{"compound": "L11 PtCo", "method": "PBE", "remark": "not the ground state", "crystallographic density D_x [g/cm^3]": 15.54, "average distance from each atom to its closest neighbor [angstrom]": 2.649, "lattice constant a [angstrom]": 2.707, "lattice constant c [angstrom]": 12.83, "average nearest-neighbor distance at the 12-coordinate Pt site [angstrom]": 2.678, "measured": "PtCo (P4/mmm): density = 15.5 g/cm³ (equiatomic permanent-magnet alloy)"}